Computed values

| crystal | symmetry | case | functional | result |
|---|---|---|---|---|
| Hf2ZrNbO8 | Pmm2 | -0.8% biaxial strain in the (001) plane | PET-OMat-S (machine-learned potential) | energy relative to the unstrained cell 2.421 meV/atom; mean in-plane stress, positive in tension -4.367 GPa |
| SnPS3 | P21/c | -0.75% biaxial strain in the (001) plane | DFT (PBE) | energy relative to the unstrained cell 0.331 meV/atom; mean in-plane stress, positive in tension -0.255 GPa |
| GaAlP2 | R3m | +2.4% biaxial strain in the (0001) plane | DFT (PBEsol) | energy relative to the unstrained cell 13.07 meV/atom; mean in-plane stress, positive in tension 4.242 GPa |
| PtZrSe₃Te | - | 2D form, biaxial in-plane strain ε = +1% | CHGNet 0.3.0 (machine-learned potential) | energy relative to the unstrained cell 0.594 meV/atom; mean in-plane stress, positive in tension 0.234 N/m |